At the ωB97X-D3(BJ) level, gaseous NbFCl (name: chlorofluoroniobium) shows a Nb–F distance of 1.881 Å, a Nb–Cl distance of 2.303 Å and a θ_Cl-Nb-F of 158 degrees.
At the ωB97X-D3(BJ) level, the transition state for the gas-phase ligand-exchange reaction NbF5 + SiCl4 → NbClF4 + SiCl3F (singlet reaction channel) shows a breaking Nb–F bond length of 2.13 Å, a Mayer bond order for the Nb-F bond being cleaved of 0.32, a breaking Si–Cl bond length of 2.38 Å, a Mayer bond order for the Si-Cl bond being cleaved of 0.59, a r(Nb–Cl) for the bond being formed of 2.48 Å and a Mayer bond order of the forming Nb-Cl bond of 0.65.
According to ωB97X-D3(BJ), the homogeneous gas-phase protolytic reaction between NbF5 and HI producing NbF4I and HF has a length of the reacting Nb–F bond in the first reactant of 1.87 Å, a Mayer bond index for the Nb-F bond that reacts in the first reactant of 0.93, a first reactant's Hirshfeld charge on niobium of 1.16 e, a length of the reacting H–I bond in the second reactant of 1.61 Å and a MBO of the reacting H–I bond in reactant 2 of 0.99.
At the ωB97X-D3(BJ) level, the initial complex of NbF5 with SiH2Cl2 on the gas-phase ligand-exchange pathway to NbHF4 + SiHCl2F (singlet state) shows a Nb–F distance (bond broken in the reaction) of 1.89 Å, a Nb-F Mayer bond order (bond broken by the reaction) of 0.84, a Si–H distance (bond broken in the reaction) of 1.47 Å, a Si-H Mayer bond order (bond broken by the reaction) of 0.95, a r(Nb–H) for the bond made in the reaction of 3.90 Å and a Mayer bond order of the Nb–H bond formed in the reaction of 0.00.
At the ωB97X-D3(BJ) level, gaseous NbFCl4⁻ (doublet, anion of: tetrachlorofluoroniobium) shows a Nb–F distance of 1.855 Å, a minimum center–ligand bond length r(Nb–Cl) of 2.330 Å, a longest center-to-ligand Nb–Cl distance of 2.411 Å, a Cl-Nb-Cl bond angle (min.) of 90 degrees, a maximum Cl-Nb-Cl angle of 178 degrees and a smallest ∠(Cl–Nb–F) of 89 degrees.
According to ωB97X-D3(BJ), the gas-phase ligand exchange NbF5 + AlI3 → NbF4I + AlFI2 has a length of the reacting Nb–F bond in the first reactant of 1.87 Å, a Mayer bond index for the Nb-F bond that reacts in the first reactant of 0.93, a first reactant's Hirshfeld charge on niobium of 1.16 e, a length of the reacting Al–I bond in the second reactant of 2.43 Å, a MBO of the reacting Al–I bond in reactant 2 of 1.29 and a Hirshfeld atomic charge q(Al) in the second reactant of 0.35 e.
At the ωB97X-D3(BJ) level, the gas-phase silylation NbF5 + SiH4 → Nb(SiH3)F4 + HF shows a length of the reacting Nb–F bond in the first reactant of 1.87 Å, a Mayer bond index for the Nb-F bond that reacts in the first reactant of 0.93, a first reactant's Hirshfeld charge on niobium of 1.16 e, a length of the reacting H–Si bond in the second reactant of 1.48 Å and a MBO of the reacting H–Si bond in reactant 2 of 0.96.
At the ωB97X-D3(BJ) level, the post-reaction complex of the abstraction NbF5 + CH3 → NbF4 + CH3F in the gas phase (2S+1 = 2) shows a Nb–F distance (bond broken in the reaction) of 2.36 Å, a Nb-F Mayer bond order (bond broken by the reaction) of 0.16, a r(C–F) for the bond made in the reaction of 1.42 Å and a Mayer bond order of the C–F bond formed in the reaction of 0.76.
According to ωB97X-D3(BJ), a ligand-exchange intermediate for NbF5(g) + AlH(CH3)2(g) → NbHF4(g) + Al(CH3)2F(g) (spin singlet, original and newly formed bonds coexisting) has a Nb–F distance (bond broken in the reaction) of 2.10 Å, a Nb-F Mayer bond order (bond broken by the reaction) of 0.37, an Al–H distance (bond broken in the reaction) of 1.77 Å, an Al-H Mayer bond order (bond broken by the reaction) of 0.33, a r(Nb–H) for the bond made in the reaction of 1.89 Å and a Mayer bond order of the Nb–H bond formed in the reaction of 0.62.